- wolframite-type GaTaO₄ [#13], ε_biax = +3% in the (001) plane, all other strains zero: r²SCAN CBM effective mass 0.93 m0